Simulation summary

Cr5Al2Si (space group No. 140) by DFT (r2SCAN) -> maximum magnetic moment on an individual atom 2.84 μB, magnetization 0.00 T, spin polarization ratio at the Fermi energy (absolute value) 0.00 %